- In2K2S3Te [C2]: DFT (r2SCAN) average volume per atom 32 A^3/atom
- HgKRbSb [P-6m2]: DFT (r2SCAN) E_f -0.4 eV atom⁻¹